Simulation summary

Task: estimate the r2SCAN+U+rVV10 shifted to the HSE06 gap result for GaFe₂Cl₈ (Cm, No. 8).
Answer: refractive index at long wavelengths 1.93, electronic permittivity 3.72, refractive index at 589 nm 1.93, birefringence at long wavelengths 0.202, birefringence at 589 nm 0.102 and onset of direct absorption at 1 per μm 1.52 eV

Q: What does r2SCAN shifted to the HSE06 gap give for UScAcO₆ (P3̄1c, No. 163)?
A: The refractive index at long wavelengths is 1.98, the electronic permittivity is 3.92, the refractive index at 589 nm is 2.02, the birefringence at long wavelengths is 0.103, the birefringence at 589 nm is 0.112 and the Abbe number is 31.

Task: estimate the r2SCAN shifted to the HSE06 gap result for Ga₄MnZnS₈ (P4̄, No. 81).
Answer: refractive index at long wavelengths 2.30, electronic permittivity 5.28, refractive index at 589 nm 2.39, birefringence at long wavelengths 0.007, birefringence at 589 nm 0.008 and Abbe number 19

Task: estimate the r2SCAN shifted to the HSE06 gap result for tetragonal scheelite lutetium orthoniobate.
Answer: refractive index at long wavelengths 2.13, electronic permittivity 4.52, refractive index at 589 nm 2.17, birefringence at long wavelengths 0.093, birefringence at 589 nm 0.101 and Abbe number 38

Q: What does r2SCAN+rVV10 shifted to the HSE06 gap give for vacancy-ordered double perovskite rubidium hexabromopalladate(IV) (Fm3̄m, No. 225)?
A: The refractive index at long wavelengths is 2.33, the electronic permittivity is 5.44, the refractive index at 589 nm is 3.14, the onset of direct absorption at 1 per μm is 1.92 eV, the calculated onset above band gap is 0.63 eV and the onset of direct absorption at 10 per μm is 2.14 eV.

Q: What does r2SCAN shifted to the HSE06 gap give for Bi₆Ca₄O₁₃ (Amm2, No. 38)?
A: The refractive index at long wavelengths is 2.22, the electronic permittivity is 4.92, the refractive index at 589 nm is 2.33, the birefringence at long wavelengths is 0.124, the birefringence at 589 nm is 0.163 and the Abbe number is 14.

Q: What does r2SCAN shifted to the HSE06 gap give for Ra2SrV2O8 (R3m)?
A: The refractive index at long wavelengths is 1.96, the electronic permittivity is 3.82, the refractive index at 589 nm is 2.00, the birefringence at long wavelengths is 0.016, the birefringence at 589 nm is 0.018 and the Abbe number is 34.

Task: estimate the r2SCAN shifted to the HSE06 gap result for CuBa₂TeO₆ (C2/m, No. 12).
Answer: refractive index at long wavelengths 1.95, electronic permittivity 3.81, refractive index at 589 nm 2.00, birefringence at long wavelengths 0.062, birefringence at 589 nm 0.074 and Abbe number 24

Task: estimate the r2SCAN+rVV10 shifted to the HSE06 gap result for C7H16ClNO4 (P21).
Answer: refractive index at long wavelengths 1.60, electronic permittivity 2.56, refractive index at 589 nm 1.61, birefringence at long wavelengths 0.020, birefringence at 589 nm 0.021 and Abbe number 70

Q: What does r2SCAN shifted to the HSE06 gap give for M-niobia?
A: The refractive index at long wavelengths is 2.15, the electronic permittivity is 4.64, the refractive index at 589 nm is 2.23, the birefringence at long wavelengths is 0.018, the birefringence at 589 nm is 0.034 and the Abbe number is 21.
Experimentally, Nb2O5 (B, C2/c) has a refractive index of 2.64 (at 632.8 nm).

Q: What does r2SCAN shifted to the HSE06 gap give for Ca₅SiO₁₂As₂ (P2₁2₁2₁, No. 19)?
A: The refractive index at long wavelengths is 1.69, the electronic permittivity is 2.87, the refractive index at 589 nm is 1.71, the birefringence at long wavelengths is 0.014, the birefringence at 589 nm is 0.014 and the Abbe number is 57.

Task: estimate the r2SCAN shifted to the HSE06 gap result for Ag2Mg2TeO6 (C2/m).
Answer: refractive index at long wavelengths 1.89, electronic permittivity 3.57, refractive index at 589 nm 1.93, birefringence at long wavelengths 0.010, birefringence at 589 nm 0.015 and Abbe number 28

Q: What does r2SCAN shifted to the HSE06 gap give for Cu₃Er₂CsSe₅ (Cmcm, No. 63)?
A: The refractive index at long wavelengths is 2.70, the electronic permittivity is 7.27, the refractive index at 589 nm is 3.03, the birefringence at long wavelengths is 0.111, the birefringence at 589 nm is 0.184 and the onset of direct absorption at 1 per μm is 2.42 eV.

Task: estimate the r2SCAN+rVV10 shifted to the HSE06 gap result for SrCl₂·6H₂O (P321, No. 150).
Answer: refractive index at long wavelengths 1.55, electronic permittivity 2.39, refractive index at 589 nm 1.56, birefringence at long wavelengths 0.049, birefringence at 589 nm 0.050 and Abbe number 61
Experimentally, it has a refractive index of 1.5364 (at 589 nm).

Task: estimate the r2SCAN shifted to the HSE06 gap result for WOsLiO₆ (P4₂nm, No. 102).
Answer: refractive index at long wavelengths 2.83, electronic permittivity 8.00, refractive index at 589 nm 4.21, birefringence at long wavelengths 0.038, birefringence at 589 nm 0.053 and onset of direct absorption at 1 per μm 2.07 eV

Q: What does r2SCAN+rVV10 shifted to the HSE06 gap give for Al₂MgSe₄ (I4̄2m, No. 121)?
A: The refractive index at long wavelengths is 2.28, the electronic permittivity is 5.18, the refractive index at 589 nm is 2.38, the birefringence at long wavelengths is 0.015, the birefringence at 589 nm is 0.022 and the Abbe number is 17.